Compound; Space group; Method; Remark; Compression modulus [GPa]
TiNiAl; P63/mmc; MACE-MPA-0 (machine-learned potential); -; 132
Ag2PdSn; P4/mmm; GGA-PBEsol; -; 126
cubic MoAu₂; Fd-3m; EAM (force field); doubtful: the cell is unstable against strain in DFT; 243
Ga2Al2NP3; C2; PET-OMAD-S (machine-learned potential); -; 99
orthorhombic MgPb₂S₃; Immm; MACE-MPA-0 (machine-learned potential); -; 53
rhombohedral Ag₂InSnSb₂; R3m; r²SCAN; -; 63
orthorhombic ordered Cs₀.₇₅Rb₀.₂₅I; Cmmm; PET-OMat-S (machine-learned potential); -; 8
orthorhombic ordered In₀.₂Ga₀.₄Al₀.₄P; Imm2; GFN1-xTB (tight binding); -; 71